Computed values

formula & space group & theory & remark & result & experimental value \\
\hline
ferroelectric SrBi2Nb2O9 & - & DFT (PBE) & - & maximum Gamma-point phonon wavenumber with the LO-TO correction 843 cm⁻¹ & - \\
rocksalt RbF & - & HSE06+D3 & - & maximum Gamma-point phonon wavenumber with the LO-TO correction 282 cm⁻¹; zone-centre longitudinal optic mode frequency 282 cm⁻¹ & zone-centre LO phonon 286 cm⁻¹ (infrared reflectivity oscillator fit) \\
orthorhombic SbSeI & Pnma & B3LYP & it relaxed far from the starting structure & maximum Gamma-point phonon wavenumber with the LO-TO correction 228 cm⁻¹ & - \\
monoclinic LaVO4 & P2_1/c & PBE0 & - & maximum Gamma-point phonon wavenumber with the LO-TO correction 969 cm⁻¹ & - \\
inverse spinel MgFe2O4 & Imma & PBE+U & - & maximum Gamma-point phonon wavenumber with the LO-TO correction 667 cm⁻¹ & - \\
scheelite-type SrWO4 & - & PBE0 & - & maximum Gamma-point phonon wavenumber with the LO-TO correction 956 cm⁻¹ & - \\
rhombohedral CdCl2 & R-3m & HSEsol & - & maximum Gamma-point phonon wavenumber with the LO-TO correction 238 cm⁻¹ & - \\
monoclinic KPb2Cl5 & P2_1/c & r²SCAN+rVV10, harmonic & it relaxed far from the starting structure & maximum Gamma-point phonon wavenumber with the LO-TO correction 231 cm⁻¹ & - \\
spinel HgCr2S4 & - & r²SCAN+D4 & with HSE06's ε∞ & maximum Gamma-point phonon wavenumber with the LO-TO correction 389 cm⁻¹ & - \\
1T-PtS2 & P-3m1 & r²SCAN+D3 & - & maximum Gamma-point phonon wavenumber with the LO-TO correction 346 cm⁻¹ & - \\
monoclinic Ga2S3 & Cc & BLYP & - & maximum Gamma-point phonon wavenumber with the LO-TO correction 390 cm⁻¹ & Ga2S3 (γ, F-43m): zone-centre LO phonon 10.8 THz (298 K, infrared reflectivity) \\
CuAs2O4 & P42/mbc & HSEsol & - & maximum Gamma-point phonon wavenumber with the LO-TO correction 837 cm⁻¹ & - \\
hexagonal MgB2 & - & HSEsol & the same as without the splitting, since it is a metal in HSEsol & maximum Gamma-point phonon wavenumber with the LO-TO correction 740 cm⁻¹ & - \\
alpha-KHF2 & - & DFT (PBE) & - & maximum Gamma-point phonon wavenumber with the LO-TO correction 1722 cm⁻¹ & - \\
cubic CdO & Fm-3m & MS2 & the same as without the splitting, since it is a metal in MS2 & maximum Gamma-point phonon wavenumber with the LO-TO correction 262 cm⁻¹ & zone-centre LO phonon 527 cm⁻¹ (cubic) \\
delafossite LaCuO2 & - & r²SCAN+rVV10 & - & maximum Gamma-point phonon wavenumber with the LO-TO correction 707 cm⁻¹ & - \\
diamond cubic Si & Fd-3m & B3LYP & - & maximum Gamma-point phonon wavenumber with the LO-TO correction 518 cm⁻¹ & zone-centre LO phonon 520 cm⁻¹ (Raman scattering) \\
rocksalt EuTe & Fm-3m & AM05 & the same as without the splitting, since it is a metal in AM05 & maximum Gamma-point phonon wavenumber with the LO-TO correction 120 cm⁻¹ & EuTe (phase not stated): zone-centre LO phonon 145 cm⁻¹ (1.8 K, resonant Raman scattering) \\
1T-SnS2 & - & PBE+D3 & - & maximum Gamma-point phonon wavenumber with the LO-TO correction 348 cm⁻¹ & - \\
1T-TiSe2 & - & rVV10 & the same as without the splitting, since it is a metal in rVV10 & maximum Gamma-point phonon wavenumber with the LO-TO correction 279 cm⁻¹ & - \\
rock-salt LaS & Fm-3m & r²SCAN+D3 & the same as without the splitting, since it is a metal in r²SCAN+D3 & maximum Gamma-point phonon wavenumber with the LO-TO correction 265 cm⁻¹ & - \\
Ruddlesden-Popper Sr2TiO4 & I4/mmm & HSEsol & - & maximum Gamma-point phonon wavenumber with the LO-TO correction 753 cm⁻¹ & - \\
CdI2-type ZrSe2 & - & r²SCANh & - & maximum Gamma-point phonon wavenumber with the LO-TO correction 266 cm⁻¹ & - \\
wurtzite ZnO & P63mc & r2SCAN meta-GGA & - & maximum Gamma-point phonon wavenumber with the LO-TO correction 569 cm⁻¹ & zone-centre LO phonon 72 meV (wurtzite) \\